We ran HSE06 on interstitial manganese (Mnᵢ) in CdI2-type HfS₂ and found that its dNN(Mn–S) at q = +2 is 2.55 Å and its dNN(Mn–S) at q = +1 is 2.54 Å.